crystal; case; functional; remark; result
CN* on Al/Co-terminated CoAl(110); -; optB88-vdW//rev-vdW-DF2; the same calculation in rev-vdW-DF2 missed its lab check; formation energy referenced to gas-phase CH4, NH3 and H2 1.58 eV
Ta((CH3)3CN)(N(CH3)2)2(NH3) adsorbed on N-terminated ε-TaN(10-11); -; rev-vdW-DF2; this method missed its lab check; formation energy ΔE_f with respect to solid tantalum and gaseous CH4, NH3 and H2 1.37 eV
interstitial O in amorphous In-Zn oxide (In:Zn = 1:3); at a site where it rests at charge 0 as a peroxide ion, with O bonded to Zn at 1.98 Å, In at 2.13 Å, and O bonded to Zn at 1.95 Å, Zn at 2.16 Å, Zn at 2.19 Å, Fermi level at the conduction band minimum, against ½O2; DD-PBE0; "a learned potential made the glass; not checked against measurements, and a related check on crystals missed; one site in one model"; "E^f (q = 0) 0.92 eV; E^f (q = -2) -1.23 eV"
SiH3SiHSiH3* on Ni/Si-terminated NiSi(111); -; rev-vdW-DF2; this method missed its lab check; reaction energy of formation from gaseous SiH4 and gaseous H2 -1.17 eV
CCHCHCHC* on Al/Sc-terminated Al3Sc(111); -; optB88-vdW//rev-vdW-DF2; the same calculation in rev-vdW-DF2 missed its lab check; reaction energy of formation from gaseous CH4 and gaseous H2 5.83 eV
missing O atom near the interface of a SiO2 film on Si(111); 3.8 Å into the amorphous SiO2 from interface 2, at a site bonded to 2 Si, Fermi level at the VBM of Si, against O2 molecules; HSE06; "one site in one model; not checked against measurements"; "defect formation energy E_f for q = +2 7.26 eV; defect formation energy E_f for q = +1 7.56 eV; defect formation energy E_f for q = 0 6.01 eV"
adsorbed CCN on the Ru/Si-terminated (110) surface of CsCl-type RuSi; -; rev-vdW-DF2; this method missed its lab check; formation energy referenced to gas-phase CH4, NH3 and H2 4.54 eV
interstitial oxygen in amorphous InGaZnO4; at a site where it rests at charge 0 as a peroxide ion, with O bonded to Ga at 1.84 Å, In at 2.18 Å, and O bonded to Zn at 1.98 Å, Zn at 2.02 Å, Fermi level at the conduction band minimum, against ½O2; DD-PBE0; "a learned potential made the glass; not checked against measurements, and a related check on crystals missed; a single hole may be bound too weakly; one site in one model"; E^f (q = -1) -0.02 eV